{"compound": "CuZnAl4", "space_group": "I41/amd", "method": "SevenNet-0 (machine-learned potential)", "bulk modulus [GPa]": 79}